Task: estimate the EAM (force field) result for tetragonal Pt3Ag2Au (space group P4/mmm).
Answer: energy relative to the composition-weighted average of PtAu and PtAg in their P4/mmm forms -0.919 meV atom⁻¹

Q: What does rev-vdW-DF2 give for trigonal ordered Sn1.5Ge0.5C (space group P3m1)?
A: The a is 3.790 angstrom and the c-axis lattice parameter is 19.37 angstrom.

Task: estimate the LDA result for the (100) orthorhombic Fe3PtNi2 surface (space group Cmmm) (7.3 Å thick film).
Answer: mean density of states in a window of roughly ±0.2 eV centred on EF 1.116 states/eV per atom, spin polarisation of the electronic states near the Fermi level -68.39 % and highest spin magnetic moment among all atomic sites 3.075 μ_B

Q: What does PBEsol give for the (001) orthorhombic Ta2NbGe6 surface (space group C222) (20.2 Å thick film)?
A: The γ_surf is 2.06 J/m².

Q: What does r2SCAN give for the C_i⁰ defect in hexagonal Re2C (space group P63/mmc) (periodic cell with 24 atoms)?
A: The mean density of states in a window of roughly ±0.4 eV centred on EF is 0.296 states/eV per atom.

Task: estimate the PET-MAD-S 1.6 (machine-learned potential) result for tetragonal Na2SbPN4 (space group I-4).
Answer: Voigt–Reuss–Hill shear modulus 52.75 GPa, Young's modulus (Voigt–Reuss–Hill average) 132.4 GPa, highest Γ-point phonon frequency of the simulation cell 919.6 cm-1, energy relative to the composition-weighted average of NaPN2 and NaSbN2 in their I-42d forms 20.68 meV atom⁻¹, Poisson's ratio (Voigt–Reuss–Hill average) 0.255 and vL (polycrystal) 6.288 km/s

Q: What does MACE-MPA-0 (machine-learned potential) give for orthorhombic Na2LiGaAs2 (space group Cmce)?
A: The formation energy is -0.56 eV/atom.

Q: What does HSE06@PBE give for rhombohedral ordered InSe0.5S0.5 (space group R3m)?
A: The computed minimum direct band gap is 0.967 eV.

Task: estimate the SevenNet-l3i5 (machine-learned potential) result for Ge2SnSi3N8 (space group C2).
Answer: formation energy -0.42 eV/atom

Task: estimate the r2SCAN result for the (100) orthorhombic PdNiSi2 surface (space group Pmn21) (3.4 Å thick film).
Answer: mean density of states in a window of roughly ±0.2 eV centred on EF 0.423 states/eV per atom

Q: What does HSE06@PBE give for the (10-10) surface of wurtzite SiGe (space group P63mc) (13.5 Å film, hydrogen-capped) (remark: doubtful: differences from other cells or methods may come from unequal k-meshes, smearings or other settings)?
A: The computed minimum direct band gap is 1.335 eV.

Task: estimate the r2SCAN result for Cd3Zn2SeTe4 (space group F222).
Answer: volume per atom 31.2 A^3/atom

Task: estimate the PBEsol+D3(BJ) result for rhombohedral K3SbSe4 (potassium tetraselenoantimonate) (space group R3c).
Answer: computed widest gap in the density of states around EF 1.464 eV and computed ε(lowest unoccupied) − ε(highest occupied) 1.308 eV

Q: What does r²SCAN+D3(BJ) give for a 2D slab of monoclinic WSSe (space group Cm) (3L) (remark: doubtful)?
A: The conduction band minimum below the vacuum level is 3.74 eV.

Task: estimate the PBE result for a neutral Sc vacancy (site 1 of 3) in YSc5N6 (space group C2/m) (24-atom cell) (remark: doubtful).
Answer: total spin magnetic moment of the cell 0.152 μ_B and highest spin magnetic moment among all atomic sites 0.017 μ_B

Q: What does PBEsol give for the (100) surface of Ga4AlAs5 (space group I-4) (4.5 Å film)?
A: The γ_surf is 1.10 J/m².

Task: estimate the PET-MAD-S 1.6 (machine-learned potential) result for BaSrHfZrO6 (space group Pmmm).
Answer: volume per atom 14.4 A^3/atom

Task: estimate the MACE-MPA-0 (machine-learned potential) result for FeCo2Ni5 (space group Pm).
Answer: volume per atom 11.1 A^3/atom

Task: estimate the vdW-DF-C09 result for a (0001) film of Mn3Sn (about 8 Å thick, with Ni for the outermost Mn).
Answer: electron work function 4.54 eV

Task: estimate the PET-MAD-S 1.6 (machine-learned potential) result for the Ag_Au defect in rhombohedral PdAu (space group R-3m) (+0.8% equibiaxial strain in (0001) ∥ cubic {111}, replacing 1 in every 16).
Answer: substitutional energy -0.06 eV

Task: estimate the PW91 result for the (100) monoclinic NiCu4 surface (space group C2/m) (3.6 Å thick film) (remark: doubtful: it includes the strain energy of another functional's geometry).
Answer: γ_surf 2.06 J/m²

Task: estimate the HSE06 result for the (11-20) surface of SiC (space group R3m) (4.6 Å film) (remark: doubtful: the step to a band edge, which was taken from another method's bands, may not hold here).
Answer: electron work function 5.01 eV
Experiment gives SiC (4H, P63mc) a work function of 4.5 eV.

Q: What does PBEsol give for the (11-20) rhombohedral KScO2 surface (space group R-3m) (9.6 Å thick film)?
A: The ⟨dNN⟩ is 2.182 angstrom, the z_max − z_min of the slab's atomic positions is 8.870 angstrom and the shortest interatomic distance d_min is 1.967 angstrom.

Q: What does r²SCAN+rVV10 give for the (100) monoclinic CoNiAl2 surface (space group P21) (13.7 Å thick film)?
A: The mean density of states in a window of roughly ±0.2 eV centred on EF is 0.603 states/eV per atom.